Simulation summary

Within DFT (r2SCAN), intermetallic Mg3AgGa2 (P4/mmm, no. 123) is found to have a Mg–Ag nearest-neighbor distance of 2.86 angstrom and a Mg–Ga nearest-neighbor distance of 2.89 angstrom.
intermetallic Y4CoIr (C2/c, no. 15) was studied in DFT (r2SCAN), where its Y–Co nearest-neighbor distance equals 2.81 angstrom and its Y–Ir nearest-neighbor distance equals 2.84 angstrom.
C6H10CuN2O6S (P-1) was studied in r2SCAN+rVV10, where its N–H nearest-neighbor distance equals 1.03 angstrom, its H–C nearest-neighbor distance equals 1.09 angstrom, its C–O nearest-neighbor distance equals 1.25 angstrom, its N–C nearest-neighbor distance equals 1.31 angstrom, its C–S nearest-neighbor distance equals 1.74 angstrom and its Cu–O nearest-neighbor distance equals 1.97 angstrom.
C2SbSiZr4 (P-6m2, no. 187) was studied in DFT (r2SCAN), where its Zr–C nearest-neighbor distance equals 2.32 angstrom, its Zr–Si nearest-neighbor distance equals 2.84 angstrom and its Zr–Sb nearest-neighbor distance equals 3.02 angstrom.